First-principles data

- Mo3NbS4Se4 in Pm, no. 6, neutral Nb-on-Mo antisite (next to 3 S and 3 Se), supercell size: 24 atoms: rev-vdW-DF2 density of states within about 0.4 eV of the Fermi level 0.376 states/eV per atom
- PtTe2 in C2/m, no. 12: LDA density of states within about 0.4 eV of the Fermi level 0.390 states/eV per atom
- InAlMg2 in P2/m, no. 10, Zn-for-Al substitution, substitution level 1/8: PBE density of states within about 0.4 eV of the Fermi level 0.365 states/eV per atom
- Al6CuAg in Pmmm, no. 47, Zn-for-Cu substitution, substitution level 1/4: SCAN (remark: doubtful) density of states within about 0.4 eV of the Fermi level 0.294 states/eV per atom
- InPt5P in P4/mmm, no. 123: WC density of states within about 0.4 eV of the Fermi level 0.234 states/eV per atom
- MnSb2Se4 in P-1, no. 2, neutral vacant Mn site (site 2 of 2), supercell size: 28 atoms: LDA (remark: not the ground state) density of states within about 0.4 eV of the Fermi level 0.266 states/eV per atom, net spin moment of the cell 13 μB, largest spin moment on one atom 4.431 μB
- ScInGe2Sb2Te8 in R3m: LDA density of states within about 0.4 eV of the Fermi level 0.243 states/eV per atom
- SbAs in R3m, no. 160, neutral vacant As site, supercell size: 32 atoms: r2SCAN density of states within about 0.4 eV of the Fermi level 0.263 states/eV per atom
- Si2GeC in P1, no. 1, neutral C-on-Si antisite (site 4 of 6), supercell size: 36 atoms: MS2 density of states within about 0.4 eV of the Fermi level 0.041 states/eV per atom
- ZrWSi in P31m, neutral Zr-on-W antisite, 27-atom cell: PBEsol density of states within about 0.4 eV of the Fermi level 0.765 states/eV per atom
- fluorite-type NiSi2, Mn-for-Ni substitution, substitution level 1/8: PBE density of states within about 0.4 eV of the Fermi level 0.238 states/eV per atom
- TaMoSe4 in Cm: r2SCAN density of states within about 0.4 eV of the Fermi level 0.502 states/eV per atom
- WAg3 in Fm-3m, no. 225: PBE (remark: doubtful) density of states within about 0.4 eV of the Fermi level 0.823 states/eV per atom
- GaMg6Sb in Pmm2, no. 25, Bi-for-Sb substitution, substitution level 1/4: r2SCAN+D3(BJ) density of states within about 0.4 eV of the Fermi level 0.405 states/eV per atom
- Al2IrFe in Fm-3m, no. 225, Zn-for-Al substitution, x_Zn = 25%: SCAN density of states within about 0.4 eV of the Fermi level 0.406 states/eV per atom, spin polarisation near the Fermi level -23.69 %, net spin moment of the cell 2.559 μB, largest spin moment on one atom 1.516 μB
- TiZr4N5 in R-3m, no. 166, S-for-N substitution (site 2 of 3), x_S = 20%: PBEsol density of states within about 0.4 eV of the Fermi level 0.415 states/eV per atom
- MgAl in P2/m, Li substituting for Mg (13-fold site), 16.7% Li: r2SCAN density of states within about 0.4 eV of the Fermi level 0.379 states/eV per atom
- Pt5La in P6/mmm, no. 191: r2SCAN density of states within about 0.4 eV of the Fermi level 0.589 states/eV per atom
- WN in P63/mmc, no. 194, Sb-for-W substitution (site 2 of 2), substitution level 1/16: PBEsol density of states within about 0.4 eV of the Fermi level 0.354 states/eV per atom
- InSbTe3 in P-1, no. 2: PBE+D3(BJ) (remark: doubtful) density of states within about 0.4 eV of the Fermi level 0.284 states/eV per atom
- Sr2Pd3Pt in R-3m: r2SCAN density of states within about 0.4 eV of the Fermi level 0.435 states/eV per atom, energy of mixing from SrPt2 and SrPd2 in the Fd-3m structure -8.360 meV/atom
- W2B in I4/mcm, no. 140, neutral H in an interstitial position, supercell size: 24 atoms: vdW-DF-cx density of states within about 0.4 eV of the Fermi level 0.515 states/eV per atom
- TaZr2C2N in I4/mmm, no. 139, neutral vacant N site, supercell size: 30 atoms: r2SCAN density of states within about 0.4 eV of the Fermi level 0.257 states/eV per atom
- CdAg4MgLi2 in R-3m, no. 166: r2SCAN density of states within about 0.4 eV of the Fermi level 0.298 states/eV per atom
- NbYC2 in R-3m, no. 166, neutral Nb-on-Y antisite, supercell size: 28 atoms: PBE density of states within about 0.4 eV of the Fermi level 0.238 states/eV per atom
- TaWO4 in Cmmm, Cl substituting for O (next to 1 Ta and 2 W), 25% Cl: revPBE density of states within about 0.4 eV of the Fermi level 0.393 states/eV per atom
- Nb2CN in Pm, W substituting for Nb (site 5 of 8), 1 in 16: r2SCAN (remark: doubtful: the cells may differ in a second way, such as a distortion that only some of them made, so their differences needn't come from the stated change) density of states within about 0.4 eV of the Fermi level 0.340 states/eV per atom
- PtCoFe2 in Pmm2, no. 25, Ag-for-Pt substitution (next to 3 Co, 8 Fe and 3 Pt), substitution level 1/6: vdW-DF-cx density of states within about 0.4 eV of the Fermi level 0.751 states/eV per atom, spin polarisation near the Fermi level -51.29 %, net spin moment of the cell 45.82 μB, largest spin moment on one atom 2.822 μB
- In2Sb2SeTe5 in Cm, Bi substituting for Te (site 4 of 5), 20% Bi: PBE+D3(BJ) density of states within about 0.4 eV of the Fermi level 0.366 states/eV per atom
- Mo3TaS5Te3 in Pm, no. 6, neutral Ta-on-Te antisite (site 1 of 3), supercell size: 24 atoms: r2SCAN+rVV10 (remark: doubtful: the average over energy may be far from the value at the Fermi level itself, and can even change the other way) density of states within about 0.4 eV of the Fermi level 0.291 states/eV per atom
- Ru2NbTi in P4/mmm, no. 123, neutral vacant Ti site, supercell size: 32 atoms: LDA density of states within about 0.4 eV of the Fermi level 0.598 states/eV per atom
- Co2Ni2Si7Ge in Fmm2, In substituting for Si (site 1 of 5), 1 in 14: PBEsol density of states within about 0.4 eV of the Fermi level 0.269 states/eV per atom